Calculated properties

In(OH)2(H2O)–PH2 + H2O (aqueous In–P cleavage, InP cluster model), 1 further explicit water, in pure water, hydrolysis; DLPNO-CCSD(T)/CBS//B3LYP-D4 plus ωB97M-V/SMD solvation (remark: this method missed its lab check; includes the metal's uptake of water; the metal may hold too few waters); Gibbs free energy of the reactant complex relative to the separated reactants at 25 °C: 10.4 kJ/mol; Gibbs energy of the first transition state relative to the separated reactants (3 H transfers, 25 °C): 103.9 kJ/mol; free energy of the intermediate with respect to the isolated reactants at 25 °C (bond unbroken, no new group on the metal center except water): 41.3 kJ/mol; ΔG_PC relative to isolated reactants (T = 25 °C): 48.8 kJ/mol
bare W(110), reaction [C2H3O2]* + AlMe3 → Me* + [C2H3O2]AlMe2* (AlMe3 = trimethylaluminium) at a full inhibitor layer of acetic acid (bound by AcOH → C2H3O2* + ½ H2; 7.4 per nm²), 1.48 nm² cell; optB88-vdW//r2SCAN+rVV10 (remark: not checked against measurements); ΔE_r for forming the adsorbed products from the non-interacting reactants: 0.62 eV
aqueous cleavage of the Ge-F bond of [GeF5-F]²⁻ by water, 3 further explicit waters, in pure water, dissociative path; ωB97M-V/SMD//B3LYP-D4 (remark: this method missed its lab check; the change with temperature is unreliable; continuum solvation is poor at so high a charge); activation free energy at 80 °C (largest rise from the reactants or any earlier minimum): 101.8 kJ/mol; log10 k (Eyring, per bond, k in s⁻¹, 80 °C, pure water): -2.2; activation free energy at 160 °C (largest rise from the reactants or any earlier minimum): 113.6 kJ/mol; log10 k (Eyring, per bond, k in s⁻¹, 160 °C, pure water): -0.7
chlorine-on-oxygen substitutional defect in amorphous indium-gallium-zinc oxide (In:Ga:Zn molar ratio of 2:3:1), O site with bonds to Ga (1.84, 1.87 Å) and In (2.07 Å) before defect formation, ε_F at the CBM, μ = ½E(Cl2) and ½E(O2); DD-PBE0 (remark: a learned potential made the glass; not checked against measurements; one site in one model); defect formation energy, q = +1: 2.77 eV
the reaction CH4* → CH3* + H* on Al/Ni-terminated NiAl(110) precovered with 8.5 CH3 per nm², 0.94 nm² cell; optB88-vdW//rev-vdW-DF2 (remark: not checked against measurements); ΔE of reaction with adsorbates at infinite separation: 1.61 eV
4H-carborundum, niobium atom occupying a carbon lattice site, Wyckoff 2a site with 4 Si neighbours, mean distance 1.89 Å, chemical potentials set to the elemental phases; r2SCAN with HSE06 band edges (remark: not converged with the cell's size; not checked against measurements); defect formation enthalpy with the Fermi energy at midgap: 8.14 eV; defect charge state q (E_F at midgap): 1 e
gas-phase electron-impact ion-pair formation C2F4 + e⁻ → CF2⁺ + CF2⁻ + e⁻, parent molecule: tetrafluoroethylene; PBE0-D3(BJ)//ωB97X-D3(BJ) (remark: not checked against measurements); thermochemical threshold at 0 K: 14.09 eV
orthorhombic YPt2Si (Pnma, #62), structure relaxed with r2SCAN, axes chosen so that a > b > c; LAK + Boltzmann transport with a constant mean free path (remark: the same calculation in r2SCAN missed its lab check); ordinary R_H at 295 K (H ∥ a, low-field limit, negative if electron-like): -3.49 ×10⁻¹⁰ m³/C; ordinary low-field Hall coefficient R_H for B ∥ b at 295 K (negative for electrons): -6.47 ×10⁻¹⁰ m³/C; ordinary weak-field Hall coefficient at 295 K with the field along the c axis (negative for electron-like carriers): -4.02 ×10⁻¹⁰ m³/C; orientation-averaged normal Hall coefficient at 295 K (low field, negative for n-type conduction): -4.66 ×10⁻¹⁰ m³/C
gas-phase reaction Cu(nacnac)(PMe3) → Cu(nacnac) + PMe3, nacnac: N,N'-dimethyl-2,4-pentanediiminato; a collision-limit estimate on r2SCAN-D4//PBE0-D3(BJ) (remark: not checked against measurements); log10(k∞,max/s⁻¹) at 200 °C: 0.5; log10(k∞,max/s⁻¹) at 300 °C: 3.6; log10(k∞,max/s⁻¹) at 400 °C: 5.8
Al on Ni's site in amorphous Ni60Nb40, mean over sites; PBEsol on r2SCAN geometries (remark: not checked against measurements; a learned potential made the glass; only 2 sites gave a value); substitution energy with bulk Al and bulk Ni as reference states: -0.08 eV
(100) facet of LiF, reaction LiBr* → Li vacancy + LiBr(g) at a top Li atom (originally bonded to 5 F), 1.18 nm² supercell; RPBE//r2SCAN+rVV10 (remark: not checked against measurements); energy change on desorption of the etch product: 2.34 eV
amorphous In-Zn oxide (In:Zn = 5:1), O atom (bonded to 4 In at 2.10 to 2.42 Å), defect-free, quenched sample 1; HSE06 on r2SCAN geometries (remark: such values missed their lab check; a learned potential made the glass); C_Q(¹⁷O): 3.13 MHz
amorphous HfOF2, reaction Hf* + 4 F* + 3 SiCl4(g) → Hf vacancy + HfFCl3(g) + 3 SiFCl3(g) at a top Hf atom (originally bonded to 6 F), 1.39 nm² supercell; ωB97M-V//r2SCAN+rVV10 (remark: r2SCAN+rVV10 missed its lab check on which materials etch; one site of one small amorphous model); overall reaction energy per atom removed: 2.05 eV
nitrogen adatom on a free-standing trigonal-prismatic (2H) MoS2 monolayer; hybrid DFT (HSE06) (remark: the same atoms are lower as another defect; not checked against measurements); binding energy of the free neutral atom to the sheet (positive if bound): 0.86 eV
the gas-phase dissociation SO2H2⁻ → HSO2 + H⁻; ωB97M-V//ωB97X-D3(BJ) (remark: not checked against measurements; the ion is at best metastable; a dipole-bound anion wouldn't show in this basis); ΔE_diss(0 K): 2.08 eV
interstitial H in amorphous In-Zn oxide (In:Zn = 1:1), 162-atom sample no. 2; HSE06 (relaxed in HSE06) (remark: a learned potential made the glass; not checked against measurements; the RPA puts such levels lower in energy; the trap may ionise in a larger cell); +1/-1 transition level depth below the conduction band edge, from the global-minimum site of each charge state: -0.65 eV
SiH3(NMe2) adsorbed on fluorinated bixbyite In2O3(111), with 3.4 bridging F per nm², coverage 0.56 × 10¹⁴ cm⁻², molecular state; HSE06-D3//r2SCAN+rVV10 (remark: not checked against measurements; at best metastable, as a reacted form is lower in r2SCAN+rVV10; a bond of the surface opens); E_slab+ads − E_slab − E_ads,free: -1.35 eV
the gas-phase dissociative ionization e⁻ + CrO2H(OiPr) → CrO2H⁺ (rearranged) + OiPr + 2 e⁻; B2GP-PLYP-D3(BJ)//ωB97X-D3(BJ) (remark: not checked against measurements; the double hybrid and the other functionals disagree; spin-contaminated); thermochemical threshold at 0 K: 12.70 eV
gaseous Si(NH2)4, name: tetraaminosilane; binary-encounter-Bethe (BEB) theory on Hartree-Fock orbitals with an ωB97M-V threshold (remark: not checked against measurements); electron-impact ionization rate constant (Maxwellian EEDF, T_e = 2 eV): 4.3e-16 m³/s; electron-impact ionization rate constant (Maxwellian EEDF, T_e = 3 eV): 3.1e-15 m³/s; electron-impact ionization rate constant (Maxwellian EEDF, T_e = 5 eV): 1.8e-14 m³/s; electron-impact ionization rate constant (Maxwellian EEDF, T_e = 10 eV): 9.1e-14 m³/s
cubic copper (Fm-3m, #225), free-standing (100) slab, 1.07 nm thick,, 6 atomic layers thick, top surface covered by an ordered hydrogen overlayer at 7.8 atoms nm⁻²; RPBE on rescaled r2SCAN geometries (remark: not checked against measurements); surface binding energy per adsorbed H atom with respect to ½ H2 (negative if favourable, not ZPE-corrected): 0.07 eV
reaction Me-amd* → CH3NC(CH2)NCH3* + H* on Si-terminated IrSi(011) (axes b < a < c), Me-amd: N,N'-dimethylacetamidinate; r2SCAN+rVV10//rev-vdW-DF2 (remark: the same calculation in rev-vdW-DF2 missed its lab check); E_a from the adsorbed reactant: 1.26 eV
free-standing (101) slab of tetragonal (P42/nmc) HfO2 with 6 cation layers, indices referred to a 3.6 × 3.6 × 5.2 Å cell, clean surfaces, 2 Lu substituting for Hf and 1 O vacancy per 45 Å² surface cell, dopants in the top cation layer; one-shot HSE06 on r2SCAN+rVV10 orbitals and geometries (remark: not checked against measurements; the doped film is only metastable); solution energy (taking up bixbyite Lu2O3 and giving off monoclinic HfO2): -0.583 eV per Lu
a Si dangling bond (backed by two Ge and one Si) near the interface of HfO2/SiO2 on Si0.75Ge0.25(001) strained to Si, 0.6 Å into the Si0.75Ge0.25 from interface 4, the lower (001) face of Si0.75Ge0.25 against SiO2, total charge 0, reaction: Si-H → bare Si + H on a nearby anion; HISS + transition-state theory with a kT/h prefactor (remark: one path at one site in one model; the same calculation in HSE06 missed its lab check); log10 of the forward rate constant (s⁻¹) from the ZPE-corrected barrier at 125 °C: -19.3; log10 of the forward rate constant (s⁻¹) from the ZPE-corrected barrier at 400 °C: -5.9
zeta-diniobium pentoxide, tin atom occupying a niobium lattice site; DD-RSH-CAM (remark: the carriers may be the host's own; a charge may not be stable; this method missed its lab check); transition level ε(+1/0) measured from the VBM: 1.04 eV; transition level ε(+1/0) measured down from the CBM: 3.93 eV
low quartz (silicon(IV) oxide), silicon self-interstitial, charge +1, spin 1/2, about C1 symmetry, nucleus: O with 3 Si at 1.74 to 1.85 Å, 1.85 Å from the atom with the most spin; hybrid DFT (HSE06) (remark: the state is in doubt); ¹⁷O hyperfine coupling (A_xx + A_yy + A_zz)/3: -35.0 MHz; b(¹⁷O) in A∥ = a + 2b: -4.47 MHz; ¹⁷O C_Q: 5.85 MHz; EFG asymmetry parameter η: 0.03; local spin population from Voronoi analysis: 0.034 electrons; s-orbital spin population in the atom's PAW sphere: 0.004 electrons
reaction acac* → CH3C(CH)O* + CH3CO* on Al/Co-terminated CoAl(110), acac: acetylacetonate; rev-vdW-DF2 (remark: this method missed its lab check); E_a from the adsorbed reactant: 0.64 eV
gas-phase reaction ZrCp(NEt2)3 → ZrCp(NEt2)2 + NEt2; a collision-limit estimate on r2SCAN-D4//PBE0-D3(BJ) (remark: not checked against measurements); log10(k∞,max/s⁻¹) at 200 °C: -13.1; log10(k∞,max/s⁻¹) at 300 °C: -7.1; log10(k∞,max/s⁻¹) at 400 °C: -3.0
the reaction CH3NC(CH2)NCH* → CH3NCCH2* + HCN* on Ru(10-11); rev-vdW-DF2; breaking N-C bond distance at the TS: 1.83 Å; abs(ν_imag) at the TS, rigid slab: 428 cm^-1; net charge on the adsorbate at the saddle point (Bader partitioning): -1.13 e; ΔE_ZPE‡ for the forward reaction: -0.09 eV
cubic ruthenium monoaluminide (Pm-3m, #221), substitutional Fe on the Al site at the [001](110) unstable stacking fault; DFT (r2SCAN) (remark: not checked against measurements; this method probably overstates the magnetism; the straight path's top, though a path that relaxes sideways is lower); segregation energy at the site closest to the fault plane (negative = bound): 0.569 eV; ΔE_seg (most favorable site near the fault, negative = segregation favored): 0.021 eV
diamond cubic elemental silicon, iron substitutional, net charge 0, S = 2 spin state, roughly Cs-symmetric; PBEsol on HSE06 geometries (remark: not a gapped ground state in this method); sum of Fe atomic spin populations: 3.10 electrons; sum of Si atomic spin populations: 0.90 electrons
added nitrogen atom in amorphous Ta2N, in one cell, at the highest saddle of the easiest endless path, with nearby atoms Ta 1.98, Ta 2.01, Ta 2.01, Ta 2.02 Å away, without zero-point energy; RPBE on rescaled r2SCAN geometries (remark: not checked against measurements; exchange with the host's own atoms wasn't searched, and may be easier; for H in metallic glasses such barriers are mostly above the measured ones; a learned potential made the glass); permeation activation energy E_P per atom with respect to N2 gas: 0.06 eV; activation energy for diffusion: 1.76 eV
Sb_Si in MoSi2(112) (tetragonal phase, Si termination, depth 2.5 Å); rev-vdW-DF2 (remark: this method missed its lab check on pure metals); substitution energy E_sub with SbH3 gas minus 3/2 H2 as the Sb reservoir and solid Si as the Si reservoir: 0.55 eV; E_segr from a like site at 4.4 Å depth to this site (negative if exothermic): 0.27 eV